Computed values

compound	system	theory	remark	net s spin on the atom (in its PAW sphere) [electrons]	net p spin on the atom (in its PAW sphere) [electrons]
low-density a-InGaZnO<sub>4</sub> model with ρ = 4.75 g·cm⁻³	O atom (neighbours Zn at 1.89 Å (which has 4 O), In at 2.06 Å (5 O), In at 2.11 Å (5 O); H at 2.29 Å; 2.29 Å from the defect) at interstitial H (charge 0; as H on metal; nearest metals In at 2.3 Å, In at 2.5 Å, In at 2.6 Å, Ga at 2.7 Å and In at 2.8 Å)	r2SCAN	a learned potential made the glass; the structure isn't a minimum in HSE06; this form is never the stable one in HSE06	0.006	0.077